Simulation summary

C5Si4Sn (I-4m2) ((001) plane strained biaxially by +0.75%) was studied in GGA-PBE, where its lattice strain Δd/d0 of the (001) planes equals -0.541 %.
Within r²SCAN, Hf4TiN5 (I4/mmm) (-0.5% biaxial strain in the (001) plane) is found to have a lattice strain Δd/d0 of the (001) planes of 0.253 %.
Within GGA-PBE, CuLi2NaSe4Ti (P-42m) ((001) plane strained biaxially by -1%) is found to have a lattice strain Δd/d0 of the (001) planes of 0.623 %.
D022 Al3V ((001) plane strained biaxially by +2.4%) was studied in r²SCAN, where its lattice strain Δd/d0 of the (001) planes equals -0.910 %.
Within GGA-PBEsol, O6RuSr2Ti (I4/m) ((001) plane strained biaxially by +0.8%) (remark: doubtful) is found to have a lattice strain Δd/d0 of the (001) planes of -0.479 %.
O4TiW (P-421m) ((001) plane strained biaxially by +3%) was studied in GGA-PBEsol, where its lattice strain Δd/d0 of the (001) planes equals -2.700 %.
Within GGA-PBE, Cr3N4Ta3W2 (P4mm) ((001) plane strained biaxially by +1.2%) is found to have a lattice strain Δd/d0 of the (001) planes of -0.763 %.
Within GGA-PBEsol, tetragonal IrV ((001) plane strained biaxially by +0.75%) is found to have a lattice strain Δd/d0 of the (001) planes of -0.766 %.